DFT results

Compound  Case  Functional  Result
monoclinic HfO2  niobium-lanthanum pair (Nb_Hf–La_Hf), charge +1, spin 1/2, about C1 symmetry, nucleus: Hf with 7 O at 2.02 to 2.22 Å, 2.22 Å from the atom with the most spin  hybrid DFT (HSE06)  atomic spin population (Voronoi partitioning) -0.005 electrons; integrated d spin density inside the atomic PAW sphere -0.004 electrons
4H-CSi  nitrogen-titanium pair (N_i–Ti_Si), 4H polytype, charge 0, spin 1/2, on the quasi-cubic site of Si, about Cs symmetry, nucleus: C with 4 Si at 1.85 to 1.90 Å, 2.56 Å from the atom with the most spin, mean of 2 alike  r2SCAN on HSE06 geometries  atomic spin population (Voronoi partitioning) 0.034 electrons